Calculated properties

Formula  Space group  System  observed  Method  Remark  Electron affinity [eV]
Cd2SSe2Zn (100)  I-4m2  10.5 Å thick  -  DFT-PBE  -  4.3
ordered Mg0.5Zn0.5S0.5Se0.5 (11-20)  P3m1  6.1 Å thick  -  DFT-PBE  -  3.4
InS  C2/m  sheet, 3 layers  -  PBEsol+D3(BJ)  -  4.0
ordered Ga0.4Al0.6As (11-20)  Cm  6.0 Å thick  -  DFT-r2SCAN  -  4.9
BiSb2ScTe6  -  neutral Va_Te defect (site 4 of 6) in a sheet, 20-atom host supercell  -  DFT-HSE06  doubtful  4.4
GeSi3  P3m1  (11-20) surface, 3.9 Å film, hydrogen-capped  -  PBE0@PBE  -  2.0
ClFeI3Mg  -  nanosheet  -  LAK  doubtful  4.7
F12MnSb2  -  Sn_Sb defect in a sheet, 25% Sn substitution  -  DFT-HSE06  doubtful  9.1
SnHfO4  I41md  (110) surface, 9.7 Å film  -  DFT-PBE  -  5.5
ordered Hg0.5Zn0.5S (11-20)  P3m1  3.9 Å thick  -  DFT-PBEsol  -  3.9
wurtzite AlN (10-10)  P63mc  8.1 Å thick  AlN (wurtzite, P63mc): electron affinity 1.9 eV (298 K)  PBE0@PBE  -  2.5
MgO3Si (100)  C2/m  10.4 Å thick  -  PBE+D3(BJ)  -  3.5
YNbO4  P2/c  (001) surface, 5.3 Å film  -  DFT-PBE  -  3.2
S2Si  -  nanosheet  -  r2SCAN+D3(BJ)  -  3.7
AsIn3P2 (100)  Imm2  4.2 Å thick  -  PBE0  -  3.0
indium aluminum arsenide In2AlAs3  P3m1  (11-20) surface plane, 4.2 Å thick  -  DFT-PBE  -  3.6
gallium aluminum sulfide GaAlS3  C2/m  (001) surface plane, 13.5 Å thick  -  PBE+D3  -  4.9
ordered Si0.5Ge0.25Sn0.25 (11-20)  R3m  H-passivated thin film, t = 4.1 Å  -  DFT-PBEsol  -  3.0
phenacite-type Ge3N4 (0001)  -  7.8 Å thick  -  DFT-PBEsol  -  5.4
CNa4O6Zr (100)  C2  4.7 Å thick  -  DFT-PBE  -  1.7
CuLaOSe (100)  P4/nmm  4.0 Å thick  -  vdW-DF-C09  -  3.0
ordered Ga0.6Al0.4Sb  -  (11-20) thin film, film thickness ~9 Å, {110}-oriented with respect to the parent cubic axes  -  DFT-PBE  -  3.9
ordered PbS0.25Se0.5Te0.25  Cm  nanosheet, N = 2 layers  -  HSE06@PBE  doubtful  3.4
Sc2CS  P3m1  (11-20) surface, 5.6 Å film  -  DFT-PBE  -  2.5